First-principles data

When Ba₂SrYO₄ (P2/m) is calculated with r²SCAN, the interband ε2 (3 eV) is 0.38 and the interband ε2 (5 eV) is 1.1. When Mn₃In₂O₈ (C2/m) is calculated with r2SCAN+U, the magnetic moment is 0.23 μB per atom. We ran r²SCAN on BaCaMgZn (F4̄3m) and found that its unscreened plasma energy of free electrons is 3.32 eV, its lowest plasmon is 8.75 eV, its plasmonic quality −ε1/ε2 at 633 nm is 0.53, its sunlight absorbed by an opaque piece is 38 %, its daylight through a 10 nm film is 38 % and its mean interband ε2 from 800 to 2500 nm is 26. We ran r2SCAN shifted to the HSE06 gap on BaRh4Se8 (C2/m) and found that its refractive index at long wavelengths is 3.89, its electronic permittivity is 15.1, its refractive index at 589 nm is 4.78, its birefringence at long wavelengths is 0.052, its birefringence at 589 nm is 1.086 and its onset of direct absorption at 1 per μm is 1.35 eV.